Calculated properties

[r2SCAN] α-Li3BN2: bulk over shear modulus = 1.45, longitudinal sound speed = 8.98 km/s, transverse sound speed = 5.39 km/s, mean sound speed = 5.96 km/s, Debye temperature = 845 K, minimum lattice thermal conductivity = 2.5 W/(m K)